Calculations on Mo–F bond cleavage in adsorbed MoF on Mo(321), leaving Mo* and F* with r²SCAN+rVV10//rev-vdW-DF2 (remark: this method puts whole depositions too far uphill) yield a reaction energy (each species adsorbed separately) of -0.30 eV.
Calculations on a P dopant on a Ga site in zinc-blende GaSb (neutral charge state) with HSE06 (partly with r²SCAN force constants) + T-matrix and Boltzmann transport (remark: the same calculation in r2SCAN missed its lab check; rough, as its electronic state depends on the k-points; the force constants are rough) yield a lattice thermal conductivity at 300 K (1e17 defects/cm³) of 40.0 W/(m K), a lattice thermal conductivity at 300 K (1e18 defects/cm³) of 35.3 W/(m K), a lattice thermal conductivity at 300 K (1e19 defects/cm³) of 24.3 W/(m K), a lattice thermal conductivity at 300 K (1e20 defects/cm³) of 12.6 W/(m K) and a lattice thermal conductivity at 300 K (1e21 defects/cm³) of 4.05 W/(m K).
With optB88-vdW//r²SCAN+rVV10, we obtain for the reaction Ru(tmm)(CO)3 → C7H5O3Ru* + H* (by C-H scission; Ru(tmm)(CO)3 = tricarbonyl(trimethylenemethane)ruthenium) at a full inhibitor layer of trimethoxy(propyl)silane (bound by Si(nPr)(OMe)3 → SiC6H15O3* + ½ H2; 1.8 per nm²) on clean (111) surface of platinum (1.67 nm² surface unit cell) (remark: not checked against measurements; an unconfirmed saddle) a transition-state energy (relative to the separated reactants) of 0.96 eV, an activation barrier (from the adsorbed state) of 1.67 eV and a shift of the transition-state energy by the inhibitor (inhibited less uninhibited surface, each at its best site) of 3.17 eV.
With dielectric-dependent range-separated hybrid r²SCAN, we obtain for an adatom of Li on free-standing monolayer InSe a most stable charge with Fermi level in mid gap of 1 e, a highest stable charge of 1 e and a lowest stable charge of -1 e.
With LDA, we obtain for wurtzite ZnO with Mg on 66.7% of the cation sites ((0001) film at -3% biaxial strain, one quasi-random Mg32Zn16O48 cell, uniform polarization reversal through the layered hexagonal structure) a spontaneous polarization (half the charge switched along c) of 94.3 μC/cm².
With ωB97M-V//PBE0-D3(BJ), we obtain for gaseous AuMe3(NCMe) (NCMe: acetonitrile) a ground-state spin multiplicity of 1.
With r2SCAN, we obtain for a N interstitial defect in intermetallic RhAl [Pm-3m] (N absorbed from N₂ gas into its preferred site, coordinated to 2 Rh and 4 Al) (remark: not checked against measurements) a solution energy (without zero-point energy) of 2.96 eV and a solution energy (with zero-point energy) of 2.98 eV.
Calculations on the reaction Ru(tmm)(CO)3 → Ru(tmm)(CO)2* + CO (Ru(tmm)(CO)3 = tricarbonyl(trimethylenemethane)ruthenium) at a full inhibitor layer of butanethiol (bound by BuSH + OH* → C4H9S* + H2O; 3.0 per nm²), less one molecule per cell, on hydroxylated monoclinic ZrO₂ (-111) surface with a bridging OH density of 4.5 nm⁻² (1.33 nm² surface unit cell) with HSE06-D3(BJ)//r²SCAN+rVV10 (remark: not checked against measurements; other bonds change too) yield a reaction energy (from the separated reactants to the adsorbed products) of 0.07 eV and a reaction energy (from the separated reactants to the separated products) of 0.39 eV.
With r2SCAN, we obtain for an O atom (of a hydroxyl; neighbours In at 2.14 Å (which has 5 O), In at 2.20 Å (6 O), Zn at 2.47 Å (5 O); H at 0.994 Å; 0.99 Å from the defect) at interstitial H (charge +1; as a hydroxyl; nearest metals In at 2.5 Å, In at 2.7 Å, In at 2.7 Å, Zn at 2.8 Å and Zn at 3.0 Å) in amorphous multicomponent oxide with In, Ga and Zn cations in a mole ratio of 5:1:6 (remark: not checked against measurements; a learned potential made the glass; without the cell's charged background, about 0.2 eV higher per unit of positive charge; with the core hole its sign may differ) an initial-state O 1s binding-energy shift (relative to its element's mean in the defect-free film) of 0.63 eV and an initial-state O 1s binding-energy shift (relative to the same atom without the defect) of 0.82 eV.
With r²SCAN-D4/SMD//B3LYP-D4, we obtain for the aqueous Si(OSiH₃)₃-OH + HCl reaction (Si–O cleavage, SiO₂ cluster model) (explicit solvation by 3 extra waters, 1 molar etchant in preassociated form, direct channel, not via an adduct) (remark: this method missed its lab check; the change with temperature is unreliable) a log10 of the Eyring rate per bond in s⁻¹ (80 °C, 1 mol/L of preassociated etchant) of -1.5.
Calculations on an isolated neutral Be–Mg atom pair (lowest-energy electronic solution found, head-on encounter, energy as ECM) with scalar-relativistic PBE0 (remark: not checked against measurements) yield a distance of closest approach (at 1 eV) of 2.088 Å, a distance of closest approach (at 3 eV) of 1.729 Å, a distance of closest approach (at 10 eV) of 1.275 Å, a distance of closest approach (at 30 eV) of 0.882 Å, a distance of closest approach (at 100 eV) of 0.603 Å and a distance of closest approach (at 300 eV) of 0.4045 Å.
With PBEsol on rescaled r²SCAN geometries, we obtain for the complex of substitutional Cu_Al with off-centre S_Al in Al [Fm-3m] (108 atoms in the defect-free supercell) (remark: the same calculation in r2SCAN missed its lab check on indium's pairs in Cu and Ag; takes r2SCAN's k-mesh correction, which is too large for this functional; may include binding to the vacancy beside S; may not be converged with the k-mesh) a binding energy (of the most stable configuration found, positive if they attract) of 0.124 eV.